First-principles data

compound  system  theory  remark  result
α-cristobalite SiO2(101) surface with 4.9 single silanol groups per nm²  band of the Si-O stretch of OH bonded to Si (mixed with the bend of OH bonded to Si; motion of the slab's own bonds; the lower in wavenumber of 2 such; 2 modes per cell) at the reacting site before the step O-SiMe3* + ZrCp(NMe2)3 → O-Zr(C5H5)(NMe2)2* + SiMe3(NMe2) (earlier: SiMe3(NMe2) binds at O-H and loses NMe2 as HNMe2), cell area 1.6 nm²  r2SCAN+rVV10  such values missed their lab check in r2SCAN+rVV10  harmonic wavenumber of the band's lowest mode 892 cm-1; harmonic wavenumber of the band's highest mode 910 cm-1; harmonic wavenumber (as seen by a field normal to the surface) 907 cm-1; harmonic wavenumber (as seen by a field parallel to the surface) 897 cm-1
hydroxylated m-HfO2(001) surface at a bridging OH coverage of 7.6 nm⁻²  band of the O-H stretch of hydrogen-bonded OH bonded to two Hf (3 modes per cell) at the reacting site before the step O-H* + MoO2Cl2 → O-MoO2Cl* + HCl, cell area 1.1 nm²  r2SCAN+rVV10  such values missed their lab check in r2SCAN+rVV10  harmonic wavenumber of the band's lowest mode 3442 cm-1; harmonic wavenumber of the band's highest mode 3447 cm-1
bare Si(100), with buckled dimers (p(2×2))  band of the Hf-Cl stretch of Cl bonded to Hf (mixed with the motion of the slab's own bonds; the lower in wavenumber of 2 such; 2 modes per cell) at the reacting site after the step HfCl4 → HfCl3* + Cl*, 1.2 nm² cell  r2SCAN+rVV10  the product may have lower forms; less sure, as it couples to atoms that were held  harmonic wavenumber of the band's lowest mode 326 cm-1; harmonic wavenumber of the band's highest mode 356 cm-1
β-Si3N4(0001) (NH2: 6.0 nm⁻², NH: 6.0 nm⁻²)  band of the rock of NH2 bonded to Si (3 modes per cell) at the reacting site before the step N-H* + Ru(EtCp)(dmpd) → N-Ru(EtCp)* + Hdmpd (dmpd = 2,4-dimethylpentadienyl), cell area 1.5 nm²  r2SCAN+rVV10  such values missed their lab check in r2SCAN+rVV10  harmonic wavenumber of the band's lowest mode 875 cm-1; harmonic wavenumber of the band's highest mode 910 cm-1; harmonic wavenumber (as seen by a field normal to the surface) 902 cm-1; harmonic wavenumber (as seen by a field parallel to the surface) 876 cm-1
Ir(111), with a quarter layer of O in fcc hollows (2×2)  band of the bend of CH bonded to two C and Ru (mixed with the C-C stretch of CH bonded to two C and Ru; the 4th highest in wavenumber of 6 such; 6 modes per cell) at the reacting site after the step Ru(EtCp)2 → C14H17Ru* + H* (Ru(EtCp)2 dissociates at a C-H bond of an ethyl's CH3), cell area 1.0 nm²  r2SCAN+rVV10  such values missed their lab check in r2SCAN+rVV10; the product may have lower forms  harmonic wavenumber of the band's lowest mode 1031 cm-1; harmonic wavenumber of the band's highest mode 1068 cm-1